Formula	Case	Theory	Remark	Initial-state P 2p binding-energy shift from the perfect crystal (mean over 3 atoms 2.8 Å from the defect's centre) [eV]	Initial-state In 3d binding-energy shift from the perfect crystal (mean over 3 atoms 3.9 Å from the defect's centre) [eV]	Initial-state In 3d binding-energy shift from the perfect crystal (mean over 6 atoms 4.2 Å from the defect's centre) [eV]	Initial-state P 2p binding-energy shift from the perfect crystal (mean over 2 atoms 4.5 Å from the defect's centre) [eV]	Initial-state In 3d binding-energy shift from the perfect crystal (mean over 2 atoms 4.9 Å from the defect's centre) [eV]	Initial-state In 3d binding-energy shift from the perfect crystal (one atom 5.0 Å from the defect's centre) [eV]
zinc-blende InP	phosphorus-site vacancy complexed with a beryllium substitutional on indium, charge +2	DFT (r2SCAN)	such values missed their lab check, which had only other elements; one k-point can split like atoms by about 0.3 eV	0.27	1.09	0.44	0.61	0.29	0.29